compound & case & functional & remark & transition level above valence band of monoclinic ZrO2 (+2/+1) [eV] \\
\hline
O vacancy near the monoclinic-ZrO2(001)/amorphous-SiO2 interface & 2-coordinated site (all Si) in amorphous SiO2, 4.6 Å away from interface 2 & TASK & one site in one model; a metastable level in HSE06; not converged with the cell's size; the same calculation in HSE06 missed its lab check & 2.67 \\